- In$_2$Ag$_2$SiSe$_6$ (Cc): G0W0 from r2SCAN (with r2SCAN's spin-orbit coupling added) calculated least direct gap by G0W0 with spin-orbit coupling 1.57 eV, calculated excess of the least direct gap over the band gap by G0W0 with spin-orbit coupling 0.00 eV
- Pr$_2$Zr$_2$O$_7$ (praseodymium zirconate) (Fd-3m): r2SCAN meta-GGA (remark: 4f moments left out) net magnetic moment 0.0 μB/atom
- CoTe (cobalt monotelluride) (P6$_3$/mmc), (10-11) facet: r2SCAN+rVV10 surface energy 0.7 J/m2
- stannite Cu2HgGeTe4 (I-42m): HSEsol calculated least direct gap 0.44 eV, density 6.81 g/cm³, energy above competing phases -14 meV/atom; vs experiment: density = 6.783 g/cm³ (stannite, 300 K, X-ray)
- RuAg$_8$Sb$_7$S$_8$ (P1): r2SCAN+rVV10 shear modulus 10 GPa, Young's modulus 27 GPa
- ordered LiI$_{0.2}$Cl$_{0.8}$ (R-3m): r2SCAN meta-GGA formation energy -1.9 eV/atom
- L21 InAu$_2$Sc: r2SCAN meta-GGA net magnetic moment 0.0 μB/atom
- Cu$_4$La$_3$Sb$_4$ (Immm): r2SCAN meta-GGA volume 24 Å³/atom